DFT results

When the ligand transfer F* + SiBr(CH3)3 → Br* + SiF(CH3)3, which hands Br to a top Si atom (originally bonded to 3 O and 1 F) on crystalline SiO2 in the α-cristobalite form, (101) face, with 4.9 F atoms/nm² (1.63 nm² cell) is calculated with ωB97M-V//r²SCAN+rVV10 (remark: r2SCAN+rVV10 missed its lab check on barriers), the Ea from the adsorbed state is 1.88 eV, the TS energy relative to separated reactants is 1.41 eV, the Ea,rev (from the adsorbed products) is 1.59 eV and the overall activation barrier including product desorption (maximum energy increase from any state to a subsequent one) is 1.88 eV.